{"compound": "trigonal KNaPH", "space_group": "#156", "system": "(11-20) surface plane, t_film = 14.9 Å", "method": "MACE-MPA-0 (machine-learned potential)", "γ_surf [J/m2]": 0.33}
{"compound": "tetragonal Ta3W4", "space_group": "#139", "system": "(101) surface plane, t_film = 9.5 Å", "method": "PBEsol", "electron work function [eV]": 4.17}
{"compound": "tetragonal WO3", "space_group": "#129", "system": "Li-on-W substitution, substituted fraction x = 1/8", "method": "r2SCAN", "lattice parameter along the a axis [Å]": 5.359, "lattice parameter c [Å]": 3.927, "⟨dNN⟩ (dopant site, 6-fold coordination) [Å]": 1.958, "ΔV_atom/V_atom [%]": 0.623}
{"compound": "Co8Ni", "space_group": "I4/mmm", "system": "neutral Co vacancy (next to 10 Co and 2 Ni), 27-atom cell", "method": "PBEsol+DMFT", "maximum PM-phase persistent d-shell moment [Bohr magnetons]": 1.050, "largest instantaneous d-shell magnetic moment [Bohr magnetons]": 1.697}
{"compound": "orthorhombic Ag2Zn4AlGaSe8", "space_group": "#38", "method": "PBEsol", "conduction-band effective mass [mₑ]": 0.08}
{"compound": "Mn2Fe5Co", "space_group": "R3m", "system": "(11-20) surface, 6.0 Å film", "method": "r2SCAN", "density of states N(E) averaged over approximately EF ± 0.2 eV [states/eV per atom]": 0.539, "DOS spin polarization near EF [%]": -51.17, "maximum site-projected spin moment [Bohr magnetons]": 4.095}
{"compound": "orthorhombic NbWSSe3", "space_group": "#31", "method": "rVV10", "E_f [eV per atom]": -0.73}
{"compound": "hexagonal CoNi2InSb", "space_group": "#187", "system": "neutral antisite Ni on the Sb sublattice, supercell of 30 atoms", "method": "HSE06", "remark": "doubtful: the cells may be in different spin or electronic states, so their differences needn't come from the stated change", "density of states N(E) averaged over approximately EF ± 0.4 eV [states/eV per atom]": 0.368}
{"compound": "hexagonal Sc3Zr3MnSb2", "space_group": "#189", "method": "r2SCAN", "density of states N(E) averaged over approximately EF ± 0.4 eV [states/eV per atom]": 0.843, "DOS spin polarization near EF [%]": 33.78, "maximum site-projected spin moment [Bohr magnetons]": 3.029}
{"compound": "USbSe", "space_group": "P4/nmm", "system": "(100) surface, 6.1 Å film", "method": "PBEsol", "calculated energy band gap [eV]": 0.00}
{"compound": "tetragonal TiNb2Mo5", "space_group": "#139", "method": "r2SCAN", "density of states N(E) averaged over approximately EF ± 0.4 eV [states/eV per atom]": 0.785}
{"compound": "cubic Cu3NiTe4", "space_group": "#215", "system": "Sb-on-Te substitution, substituted fraction x = 1/16", "method": "PBEsol", "density of states N(E) averaged over approximately EF ± 0.4 eV [states/eV per atom]": 0.671}
{"compound": "tetragonal CoRhNi4Si6", "space_group": "#139", "method": "LDA", "density of states N(E) averaged over approximately EF ± 0.4 eV [states/eV per atom]": 0.505}
{"compound": "hexagonal Ba3Al5", "space_group": "#194", "system": "Ge-on-Al substitution (3-fold site), substituted fraction x = 1/20", "method": "WC", "density of states N(E) averaged over approximately EF ± 0.4 eV [states/eV per atom]": 0.477}
{"compound": "elpasolite Rb2NaInF6", "system": "Mg-on-Na substitution, substituted fraction x = 1/4", "method": "r2SCAN", "remark": "doubtful", "net spin magnetic moment per cell [Bohr magnetons]": 0.407, "maximum site-projected spin moment [Bohr magnetons]": 0.023}
{"compound": "monoclinic PdAu4In", "space_group": "#12", "system": "neutral In vacancy, supercell of 36 atoms", "method": "HSE06", "density of states N(E) averaged over approximately EF ± 0.4 eV [states/eV per atom]": 0.259}
{"compound": "tetragonal Bi2O2BrI", "space_group": "#99", "system": "two-dimensional structure, 1-layer-thick film", "method": "rVV10", "remark": "doubtful", "ionisation energy [eV]": 6.54}
{"compound": "tetragonal Mg2TiPd9", "space_group": "#123", "system": "neutral antisite Pd on the Mg sublattice, supercell of 48 atoms", "method": "r2SCAN", "average outward relaxation of the first-neighbor shell around the defect [Å]": -0.011, "maximum host-atom displacement [Å]": 0.052}
{"compound": "orthorhombic MgHfPt2Sb2", "space_group": "#43", "system": "neutral antisite Hf on the Pt sublattice, supercell size: 24 atoms, reference: pure elements", "method": "r2SCAN", "ΔEf [eV]": 4.76}
{"compound": "Ge9Si2C", "space_group": "P3m1", "system": "neutral Ge vacancy (site 7 of 9), 48-atom cell", "method": "r²SCAN+rVV10", "density of states N(E) averaged over approximately EF ± 0.4 eV [states/eV per atom]": 0.112}
{"compound": "tetragonal SrCu2AsSb", "space_group": "#129", "system": "(100) surface plane, t_film = 8.8 Å", "method": "SevenNet-0 (machine-learned potential)", "γ_surf [J/m2]": 0.45}
{"compound": "LaRu2In2B", "space_group": "P4/mmm", "method": "r²SCAN+D3(BJ)+SOC", "density of states N(E) averaged over approximately EF ± 0.4 eV [states/eV per atom]": 0.409}
{"compound": "tetragonal La4YSe5", "space_group": "#87", "system": "(001) surface plane, t_film = 6.0 Å", "method": "r2SCAN", "electron work function [eV]": 2.68}
{"compound": "monoclinic SrPt2As2", "space_group": "#14", "system": "(010) surface plane, t_film = 4.5 Å", "method": "HSE06", "density of states N(E) averaged over approximately EF ± 0.4 eV [states/eV per atom]": 0.293}